compound  symmetry  case  observed  functional  remark  surface formation energy [J m⁻²]
YMg2Ga2  P4/mmm  (111) surface  -  r²SCAN  -  0.92
cubic indium phosphide  #216  (2 1 0) face  InP (F-43m): surface energy 0.86 J/m² (single crystal, (110) face, indentation bend fracture)  r2SCAN+rVV10  -  1.06
La3PbO  #221  (1 1 1) face  -  r2SCAN+rVV10  -  1.07
Ca2MgIr2  Immm  (001) surface  -  r²SCAN  -  0.94
LiSn3  #139  (1 0 5) face  -  r2SCAN+rVV10  -  0.50
hexagonal osmium diboride  -  (10-11) face  -  r2SCAN+rVV10  -  2.77
D022-scandium trialuminide  #139  (1 1 2) face  -  r2SCAN+rVV10  -  1.35
ScAuGe  #186  (10-12) face  -  r²SCAN  -  1.26
LiPtIn2  #225  (1 1 0) face  -  r²SCAN  -  0.74
ScAu2Ga  Fm-3m  (110) surface  -  r²SCAN  -  1.08
Mo2OsB2  #58  (0 1 0) face  -  r2SCAN+rVV10  -  3.32
Mg26CrO27  #139  (0 0 1) face  -  r²SCAN  -  1.06
TiAl3-type TaNi3  -  (1 1 1) face, no spin  -  r2SCAN+rVV10  -  3.19
Sr2CuO2Cl  #166  (10-17) face  -  r2SCAN+rVV10  -  0.73
BaAlSiH  #156  (0001) face  -  r2SCAN+rVV10  may be polar  1.09
CuMg26O27  I4/mmm  (110) surface  -  r²SCAN  -  1.04
ThMg2Si2  #123  (0 0 1) face  -  r²SCAN  -  1.12
HfCu2Zn  #225  (1 1 1) face  -  r2SCAN+rVV10  perhaps lowered by a distortion  2.24
Li2RhPb  #216  (2 1 0) face  -  r2SCAN+rVV10  -  1.16
Ba2AgO2Cl  #166  (10-17) face  -  r2SCAN+rVV10  -  0.58
hP12-tungsten diboride  -  (20-25) face  -  r2SCAN+rVV10  -  2.83